Crystal & Symmetry & System & Theory & Remark & Result & measured \\
\hline
ZrCoSn & P-62m, no. 189 & - & DFT (PBEsol) & doubtful: the average over energy may be far from the value at the Fermi level itself, and can even change the other way & average DOS within approximately ±0.2 eV of the Fermi level 0.335 states/eV per atom & - \\
cesium tetrathioarsenate & I-43m, no. 217 & - & DFT (PBEsol) & doubtful: the cell is unstable against strain in DFT & elastic stiffness c11 32.71 GPa; elastic stiffness c12 4.73 GPa; elastic stiffness c44 -5.08 GPa & - \\
In$_{3}$AsSb$_{2}$ & Cm, no. 8 & - & DFT (r2SCAN) & doubtful: it includes the strain energy of another functional's geometry & formation energy per atom -0.03 eV atom⁻¹ & - \\
HfPo & P63/mmc & - & DFT (PBEsol) & - & average DOS within approximately ±0.2 eV of the Fermi level 0.318 states/eV per atom; VRH shear modulus G 59.72 GPa; Young's modulus (Voigt–Reuss–Hill average) 148.3 GPa; elastic stiffness c11 144.0 GPa; elastic stiffness c12 56.92 GPa; elastic stiffness c13 73.61 GPa & - \\
Hf$_{2}$NiSi$_{2}$ & C2/m, no. 12 & - & hybrid DFT (HSE06) & - & theoretical bandgap 0.00 eV & - \\
Fe$_{5}$B$_{2}$Si & I4/mcm, no. 140 & - & DFT (PBEsol) & - & average DOS within approximately ±0.4 eV of the Fermi level 0.918 states/eV per atom; electron spin polarization in an energy window around E$_{F}$ -40.88 %; maximum local spin moment 1.858 Bohr magnetons & - \\
ZnHg$_{4}$Se$_{2}$Te$_{3}$ & I-4m2, no. 119 & (001)-plane biaxial strain: +1% & MACE-MPA-0 (machine-learned potential) & - & volume 33.4 Å³/atom & - \\
CuSnS3 & R-3 & - & BEEF-vdW & doubtful: it includes the strain energy of another functional's geometry & formation energy per atom -0.21 eV atom⁻¹ & - \\
Mn$_{2}$CSb & P6$_{3}$/mmc, no. 194 & - & HISS & doubtful: it relaxed to a cell whose proportions differ from the given one's by over 8% & volume 16.7 Å³/atom & - \\
Ba2BiTaO6 & C2/m & +1% uniaxial strain along [100] & rev-vdW-DF2 & - & volume 16.2 Å³/atom & - \\
C$_{6}$H$_{4}$Br$_{2}$O$_{2}$Se & Pc, no. 7 & under 0.5 GPa & r2SCAN+D3(BJ)-ATM & doubtful & reciprocal of the direction-averaged inverse hole effective mass 4.713 m₀ & - \\
CrCo$_{2}$PdN & P4/mmm, no. 123 & +0.8% strain applied along the [001] axis & DFT (r2SCAN) & - & volume 11.4 Å³/atom & - \\
Co$_{2}$Sn$_{3}$ & C2/m, no. 12 & - & DFT (PBEsol) & - & formation energy per atom 0.00 eV atom⁻¹ & - \\
Nb4Mo8IrRh3 & Cm & +1.5% biaxial strain in the (001) plane & SevenNet-0 (machine-learned potential) & - & volume 16.4 Å³/atom & - \\
C$_{6}$H$_{6}$N$_{4}$O$_{2}$ & P-1, no. 2 & (100)-plane biaxial strain: +2% & HISS & doubtful & average electron effective mass 2.07 m₀ & - \\
cubic Laves phase ZrCo$_{2}$ & - & (001)-plane biaxial strain: +1% & HSE12 & - & theoretical bandgap 0.00 eV & - \\
Al$_{7}$AsSb$_{6}$ & I-4m2, no. 119 & - & hybrid DFT (HSE06) & - & Debye temperature Θ$_{D}$ from the average sound velocity 310.2 K & - \\
Pd2Ni & P-3m1 & - & PET-OMat-S (machine-learned potential) & - & formation energy per atom 0.02 eV atom⁻¹ & - \\
Cs2SnPbSe6 & P1 & - & hybrid DFT (HSE06) & doubtful: it relaxed to a cell whose proportions differ from the given one's by over 8% & theoretical lowest direct bandgap 1.485 eV; reciprocal of the direction-averaged inverse hole effective mass 1.913 m₀ & - \\
MgHg$_{2}$ZnTe$_{4}$ & I-4, no. 82 & keeping the CdHg$_{2}$ZnTe$_{4}$ lattice & DFT (PBEsol) & - & incompressibility 41 GPa & - \\
hcp cobalt & P6$_{3}$/mmc, no. 194 & udud magnetic order & DFT (r2SCAN) & - & net magnetic moment μ 0.00 μB per atom & Co (P63/mmc): saturation moment per atom = 1.716 μB \\
Zr$_{3}$TaC$_{2}$N$_{2}$ & R-3m, no. 166 & - & mTASK & - & average DOS within approximately ±0.2 eV of the Fermi level 0.266 states/eV per atom & - \\
WV$_{2}$CN$_{2}$ & I4/mmm, no. 139 & - & DFT (r2SCAN) & - & average DOS within approximately ±0.4 eV of the Fermi level 0.768 states/eV per atom & - \\
CeCuHf$_{2}$N$_{4}$ & Cmcm, no. 63 & (001)-plane biaxial strain: +0.8% & DFT (PBEsol) & - & average DOS within approximately ±0.4 eV of the Fermi level 0.923 states/eV per atom; electron spin polarization in an energy window around E$_{F}$ 40.19 %; maximum local spin moment 0.371 Bohr magnetons; elastic strain energy 2.425 meV/atom; mean in-plane normal stress in the tension-positive convention 3.946 GPa & - \\
enargite-type copper selenophosphate & - & - & AM05 & - & formation energy per atom -0.03 eV atom⁻¹ & - \\
ordered PbS$_{0.25}$Te$_{0.75}$ & P4/mmm, no. 123 & - & hybrid DFT (HSE06) & - & cell length a 4.525 Å; unit-cell parameter c 12.78 Å; theoretical density 7.891 g cm⁻³; avg. NN distance r$_{NN}$ 3.116 Å; shortest bond length from Te to its first coordination sphere 3.172 Å; longest Te–neighbour distance in the first coordination sphere 3.386 Å & - \\
Cd3HfRh8 & P3m1 & - & DFT (PBEsol) & - & average DOS within approximately ±0.4 eV of the Fermi level 0.767 states/eV per atom; VRH shear modulus G 57.93 GPa; Young's modulus (Voigt–Reuss–Hill average) 158.6 GPa; elastic stiffness c11 326.0 GPa; elastic stiffness c12 157.8 GPa; elastic stiffness c13 128.6 GPa & - \\
MgZn2HgSe4 & C2 & - & DFT (r2SCAN) & - & theoretical bandgap 1.37 eV & - \\
BaPd$_{2}$Si$_{2}$ & P4/nmm, no. 129 & - & DFT (PBEsol) & - & average DOS within approximately ±0.2 eV of the Fermi level 0.554 states/eV per atom; VRH shear modulus G 33.71 GPa; Young's modulus (Voigt–Reuss–Hill average) 88.82 GPa; elastic stiffness c11 153.8 GPa; elastic stiffness c12 44.29 GPa; elastic stiffness c13 67.19 GPa & - \\
Sn$_{3}$S$_{4}$SeTe & P3m1, no. 156 & - & r2SCAN-L & - & average DOS within approximately ±0.2 eV of the Fermi level 0.174 states/eV per atom & - \\
Sc$_{4}$C$_{3}$P & R-3m, no. 166 & - & DFT (r2SCAN) & - & theoretical density 3.609 g cm⁻³; avg. NN distance r$_{NN}$ 2.362 Å; cell length a 3.320 Å; unit-cell parameter c 35.69 Å; average distance from the Sc site to its first coordination shell 2.330 Å & - \\
Cs$_{2}$PtC$_{6}$N$_{6}$ & P-31m, no. 162 & - & DFT (PBEsol) & doubtful & reciprocal of the direction-averaged inverse hole effective mass 5.481 m₀ & - \\